Simulation summary

1. m-HfO2, Nb_Hf–V_O center, charge -3, spin 1, on the O site with 3 Hf at a mean 2.08 Å, about C1 symmetry, nucleus: O with 3 Hf at 2.07 to 2.15 Å, 2.83 Å from the atom with the most spin: HSE06 hybrid DFT (remark: the ground state is unsure) principal ¹⁷O hyperfine value (smallest in size) -6.46 MHz, principal ¹⁷O hyperfine value (middle in size) -6.65 MHz, principal ¹⁷O hyperfine value (largest in size) -10.0 MHz, core-polarization part of the isotropic ¹⁷O hyperfine coupling 0.67 MHz
2. low quartz (SiO2), F_O–S_O center, energetically preferred configuration in each charge state: HSE06 hybrid DFT (remark: not checked against measurements) relaxation volume (charge -1, Fermi level at the valence band top) 15.1 Å³, relaxation volume (charge -1, Fermi level at the conduction band bottom) -1.7 Å³, slope of the formation energy with tensile biaxial strain in the (001) plane (charge -1, Fermi level at the valence band top) -68 meV/%, slope of the formation energy with tensile strain under uniaxial stress along [100] (charge -1, Fermi level at the valence band top, minimum over orientations) -50 meV/%, slope of the formation energy with tensile strain under uniaxial stress along [100] (charge -1, Fermi level at the valence band top, maximum over orientations) -19 meV/%